1. NiCrC (C2/m): DFT (r2SCAN) volume 9.4 Å³/atom
2. TaTiCuO5 (C2/m): DFT (r2SCAN) volume 14.3 Å³/atom
3. Ni2Zr5Th (Cm): DFT (r2SCAN) volume 20.9 Å³/atom
4. Ni3MoAs3 (Pnma): r2SCAN+rVV10 volume 13.8 Å³/atom
5. Ta3TiC (Pm): DFT (r2SCAN) volume 15.4 Å³/atom
6. Bi5Ru3 (P-1): r2SCAN+rVV10 volume 27.6 Å³/atom
7. Sr3LaWN5 (P21/c): DFT (r2SCAN) volume 18.2 Å³/atom
8. Fe4CN3 (P-43m): DFT (r2SCAN) volume 10.7 Å³/atom
9. Cu3Ni3Te (Amm2): DFT (r2SCAN) volume 13.2 Å³/atom
10. VTaO3F4 (Cc): DFT (r2SCAN) volume 15.3 Å³/atom
11. V3Sc5Ca (P63/mcm): DFT (r2SCAN) volume 22.8 Å³/atom
12. BaNiInO4 (Pmmn): r2SCAN+U volume 14.9 Å³/atom
13. Cu2NiWS5 (Ibam): HSE06+D3 volume 19.9 Å³/atom
14. TiU2C2 (Cmce): DFT (r2SCAN) volume 13.7 Å³/atom
15. ErYO2(SeO4) (P21/m): r2SCAN+rVV10 volume 12.8 Å³/atom
16. SnIrNiMnV4 (P1): DFT (r2SCAN) volume 14.3 Å³/atom